GaLi3 (Fm-3m), in the unit cell of Li3Au by r2SCAN+D3(BJ)-ATM -> electronic DOS in a window of about ±0.2 eV centered on the Fermi energy 0.354 states/eV per atom, average Fermi velocity 8.906 10⁵ m/s, directionally averaged bare plasma frequency 7.191 eV, bulk resistivity × MFP, directional mean 8.826 10⁻¹⁶ Ω m²